crystal, space group, system, method, remark, result
IrCo2Ag, R-3m, "Ni substituting for Co (next to 9 Co and 3 Ir), 25% Ni", LDA, -, DOS near E_F (about ±0.4 eV) 1.079 states/eV per atom; DOS spin polarization near E_F -40.78 %; net spin magnetisation per cell 5.275 μ_B; highest spin magnetic moment among all atomic sites 1.709 μ_B
Au8ZnAl2, P-1, -, HSE06, -, DOS near E_F (about ±0.4 eV) 0.199 states/eV per atom
TaWS2Te2, P-6m2, "Nb substituting for Ta, 25% Nb", LDA, "doubtful: the cells may differ in a second way, such as a distortion that only some of them made, so their differences needn't come from the stated change", DOS near E_F (about ±0.4 eV) 0.613 states/eV per atom
BaSr4Ca8, C2/m, -, r2SCAN+SOC, -, DOS near E_F (about ±0.4 eV) 1.169 states/eV per atom
Ba3NbFe2O9, P-3m1, -, r2SCAN, "doubtful: the average over energy may be far from the value at the Fermi level itself, and can even change the other way", DOS near E_F (about ±0.4 eV) 0.145 states/eV per atom; DOS spin polarization near E_F 46.82 %
TiAl3, I4/mmm, -, TM, -, DOS near E_F (about ±0.4 eV) 0.376 states/eV per atom
CuPS, Pnma, -, r2SCAN, -, DOS near E_F (about ±0.4 eV) 0.076 states/eV per atom
U2RhC2, I4/mmm, "substitutional Si on the C site, 1 of 10 replaced", BEEF-vdW, -, DOS near E_F (about ±0.4 eV) 1.496 states/eV per atom; DOS spin polarization near E_F 61.15 %; net spin magnetisation per cell 11.72 μ_B; highest spin magnetic moment among all atomic sites 1.764 μ_B
BaPd2InAl, Cmme, "substitutional Y on the Ba site, 1 of 6 replaced", r2SCAN, -, DOS near E_F (about ±0.4 eV) 0.504 states/eV per atom
Be7FeCu8, I4/mmm, near configuration, SOGGA, -, DOS near E_F (about ±0.4 eV) 0.331 states/eV per atom; DOS spin polarization near E_F -19.09 %; net spin magnetisation per cell 4.238 μ_B; highest spin magnetic moment among all atomic sites 2.153 μ_B
B2 VRu, -, "substitutional Pd on the vanadium site, x_Pd = 12.5%", EV93, -, DOS near E_F (about ±0.4 eV) 1.354 states/eV per atom
ScAu4Zn2Al, R-3m, "neutral Sc-site vacancy, 32-site supercell", r2SCAN, -, DOS near E_F (about ±0.4 eV) 0.333 states/eV per atom
SrCuGe, P4/nmm, "neutral Sr-on-Cu antisite, 24-site supercell", HISS, -, DOS near E_F (about ±0.4 eV) 0.428 states/eV per atom
ScHfSb, P4/nmm, "neutral Sc self-interstitial, 24-site supercell", r2SCAN, -, DOS near E_F (about ±0.4 eV) 0.783 states/eV per atom
Zr2IrPtSi2, Pmn21, -, rMS-RPBEl, -, DOS near E_F (about ±0.4 eV) 0.474 states/eV per atom
tetragonal Cr2B, -, "substitutional Ga on the B site, 1 of 8 replaced", LDA, -, DOS near E_F (about ±0.4 eV) 0.888 states/eV per atom
MgSc4RuGa2, R-3m, "neutral Sc-site vacancy (14-fold site), 32-site supercell", HISS, -, DOS near E_F (about ±0.4 eV) 0.363 states/eV per atom
Sc3ZrSn2, P-4m2, "Nb substituting for Zr, 1 in 4", HSE06, -, DOS near E_F (about ±0.4 eV) 0.516 states/eV per atom
MgZrRhNi, F-43m, "neutral Rh-on-Zr antisite, 32-atom cell", MS0, -, DOS near E_F (about ±0.4 eV) 0.648 states/eV per atom
Ca2MgZn4Al3, C222, -, HSE03, -, DOS near E_F (about ±0.4 eV) 0.373 states/eV per atom
TaCo4Cu, F-43m, "substitutional Li on the Cu site, 1 of 4 replaced", r2SCAN, -, DOS near E_F (about ±0.4 eV) 0.877 states/eV per atom; DOS spin polarization near E_F -48.72 %; net spin magnetisation per cell 22.11 μ_B; highest spin magnetic moment among all atomic sites 1.698 μ_B
W3FeB3, Cmcm, "V substituting for W (15-fold site), 1 in 18", HISS, -, DOS near E_F (about ±0.4 eV) 0.346 states/eV per atom
Mn2AuS4, Fd-3m, "neutral Au-on-S antisite, 28-site supercell", PBEsol, -, DOS near E_F (about ±0.4 eV) 0.553 states/eV per atom; DOS spin polarization near E_F -60.95 %; net spin magnetisation per cell 19.04 μ_B; highest spin magnetic moment among all atomic sites 2.337 μ_B
full-Heusler FeCo2Ge, -, "substitutional Sb on the Ge site, 1 of 8 replaced", r2SCAN, -, DOS near E_F (about ±0.4 eV) 0.312 states/eV per atom; net spin magnetisation per cell 49 μ_B; highest spin magnetic moment among all atomic sites 3.178 μ_B
La4PtSeS2, P2/m, "substitutional N on the S site (site 1 of 2), 1 of 8 replaced", r2SCAN+SOC, -, DOS near E_F (about ±0.4 eV) 0.630 states/eV per atom
Nb3Ir, Pm-3n, "W substituting for Ir, 1 in 8", r2SCAN+SOC, -, DOS near E_F (about ±0.4 eV) 0.666 states/eV per atom
V12CuGe3, Pmmm, "neutral vanadium-site vacancy (site 3 of 5), 32-site supercell", LDA, -, DOS near E_F (about ±0.4 eV) 1.250 states/eV per atom
BaMgGe, Cmcm, -, PBEsol, -, DOS near E_F (about ±0.4 eV) 0.256 states/eV per atom
ScPd5Te, P4/mmm, "substitutional I on the Te site, 1 of 4 replaced", HSE06, -, DOS near E_F (about ±0.4 eV) 0.271 states/eV per atom
Pd12Au3Bi, P4/mmm, "neutral Au-site vacancy (site 2 of 2), 32-site supercell", PBEsol, -, DOS near E_F (about ±0.4 eV) 1.098 states/eV per atom
HfTiSe3Te, P21/m, -, EV93, -, DOS near E_F (about ±0.4 eV) 0.355 states/eV per atom
V3Mo5N8, P-3m1, "substitutional Cl on the N site (next to 3 Mo and 3 V), 1 of 16 replaced", r2SCAN+D3(BJ)-ATM, -, DOS near E_F (about ±0.4 eV) 0.427 states/eV per atom